First-principles data

r²SCAN+rVV10 run on amorphous SiO2 with 4.1 OH per nm², etch step (*O)SiF3 + HF(g) + MeOH(g) → *OH + CH3OH(g) + SiF4(g) (HF breaking the last Si-O back bond, with MeOH as the proton's relay; once the site has reacted with 2 HF), at the Si that starts bonded to F at 1.56, F at 1.57, F at 1.57 and O at 1.60 Å, whose 1.60 Å bond breaks, 1.45 nm² cell (remark: this method missed its lab check on barriers; a higher saddle may lie on the way; a lower path may exist; one patch of a glass that a learned potential made; one site of one small amorphous model; the saddle covers only a later part of the step; the saddle covers only part of the step; the surface is metastable, as it has a lower form) finished: reverse energy barrier ΔE‡ relative to an intermediate = 0.52 eV